Formula, Symmetry, Functional, Result
Ga2AlP2As, Cm, PET-OMAD-S (machine-learned potential), elastic Debye temperature 387.1 K
BaMgPO4F, C2/c, HSE06, bulk modulus 86 GPa